| crystal | system | method | remark | result |
|---|---|---|---|---|
| gaseous P(NEt2)2(OH) | name: bis(diethylamino)(hydroxy)phosphine | binary-encounter-Bethe (BEB) theory on Hartree-Fock orbitals with an ωB97M-V threshold | not checked against measurements | total electron-impact ionization cross section at 8 eV 0.163 Å²; total electron-impact ionization cross section at 10 eV 0.694 Å²; total electron-impact ionization cross section at 12 eV 1.49 Å²; total electron-impact ionization cross section at 15 eV 3.64 Å²; total electron-impact ionization cross section at 20 eV 9.87 Å²; total electron-impact ionization cross section at 30 eV 19.7 Å² |
| amorphous In-Zn oxide (In:Zn = 1:5) | Zn atom (bonded to 4 O; 2.62 Å from the defect) at interstitial H (charge +1; as a hydroxyl; nearest metals Zn at 2.4 Å, Zn at 2.4 Å, Zn at 2.6 Å, Zn at 2.6 Å and In at 2.7 Å) | DFT-r2SCAN | not checked against measurements; a learned potential made the glass; without the cell's charged background, about 0.2 eV higher per unit of positive charge; with the core hole its sign may differ | initial-state Zn 1s binding-energy shift (relative to its element's mean in the defect-free film) -0.13 eV; initial-state Zn 1s binding-energy shift (relative to the same atom without the defect) 0.10 eV |
| [Zr(C9H6NO)(OH)3(H2O)] in aqueous solution | distorted octahedral, singlet, ligand bound by 1 phenolic O and 1 ring N; ligand, in any protonation state: 8-hydroxyquinolinate | ωB97M-V/SMD//B3LYP-D4 with no outer waters | - | Wiberg bond order from Zr to the ligand's phenolic O 0.56; Wiberg bond order from Zr to the ligand's ring N 0.30; lowest Wiberg bond order from Zr to hydroxide 0.82; highest Wiberg bond order from Zr to hydroxide 0.87; Wiberg bond order from Zr to water 0.26 |
| a-InGaZnO4 model prepared by cooling at 270 K/ps | O atom (neighbours Ga at 1.86 Å (which has 4 O), Ga at 1.88 Å (5 O), In at 2.22 Å (6 O)), no defects, quench #7, broadening = 1 eV, energy calibrated to expt. ZnO peak | r2SCAN with half a core hole | not checked against measurements; a learned potential made the glass | peak cross-section of the O K-edge absorption (1st of 3 peaks) 1.42 Mb; peak cross-section of the O K-edge absorption (2nd of 3 peaks) 0.79 Mb; peak cross-section of the O K-edge absorption (3rd of 3 peaks) 0.50 Mb |
| clean Ta(110) | C atom (bonded to 3 H and N; one of 4 alike) of intact adsorbed SiMe2(NMe2)2, surface coverage 0.81 nm⁻² | RPBE ΔSCF on r2SCAN+rVV10 geometries | its lab check passed, but had no case like this; at best metastable, as a reacted form is lower | core-level C 1s binding energy (from the Fermi level, calibrated to one measured line) 286.00 eV |
| zincblende GaP | O_P-Mg_Ga associate, charge -1, spin 1/2, about Cs symmetry, nucleus: Mg with 1 O at 2.00 Å and 3 P at 2.53 to 2.54 Å, part of the defect, 3.41 Å from the atom with the most spin | DFT-HSE06 | - | quadrupole coupling eQVzz/h of ²⁵Mg -9.61 MHz; field-gradient asymmetry η 0.06; net spin on the atom (in its Voronoi cell) 0.041 electrons; net s spin on the atom (in its PAW sphere) 0.001 electrons; net p spin on the atom (in its PAW sphere) 0.002 electrons |
| SiH3 adsorbate on Si-terminated Mo3Si(110) bearing 7.4 Br atoms nm⁻² | A = 1.35 nm² | RPBE//rev-vdW-DF2 | the same calculation in rev-vdW-DF2 missed its lab check on clean surfaces; the layer rearranges into a higher form than its reference, and a lower one may exist; an adsorbed state may be short-lived | formation energy (against SiH4(g) and H2(g)) 1.19 eV; change in adsorption energy from the clean surface (positive if weaker) 1.86 eV |
| amorphous SiO2 surface carrying 4.1 × 10¹⁴ OH/cm² | band of the Si-O stretch of O bonded to Hf and Si (mixed with the Si-O stretch of OH bonded to Si; the lower in wavenumber of 2 such; 4 modes per cell) at the reacting site after the step O-H* + (O)2Hf(C5H5)(NMe2)* → (O)3Hf(C5H5)* + HNMe2 (earlier: HfCp(NMe2)3 binds at O-H and loses NMe2 as HNMe2, then the grafted group loses NMe2 as HNMe2 to another O-H), simulation cell of 1.5 nm² | rev-vdW-DF2 | one small patch, and a learned potential made the glass; the product may have lower forms | mean length of the stretching bonds 1.629 Å |